Simulation summary

Q: What does HSE06 hybrid DFT give for phosphorus on the silicon site next to chlorine on the carbon site (PSi–ClC) in 4H-SiC [#186] (remark: Cl_C–P_Si(+4) may not be converged; shallow levels aren't counted)?
A: The highest stable charge is 4 e.

Q: What does HSE06 hybrid DFT give for an oxygen vacancy defect next to lithium on the gallium site (VO–LiGa) in beta-Ga2O3 [#12] (remark: shallow levels aren't counted)?
A: The highest stable charge is 2 e and the lowest stable charge is -2 e.

Task: estimate the HSE06 hybrid DFT result for Al on Si's site next to a vacancy of N in beta-Si3N4 [P63/m] (remark: shallow levels aren't counted).
Answer: highest stable charge 2 e and lowest stable charge -2 e

Task: estimate the HSE06 hybrid DFT result for silicon on the hafnium site (SiHf) in HfO2 [#29] (remark: shallow levels aren't counted).
Answer: highest stable charge 1 e and lowest stable charge -2 e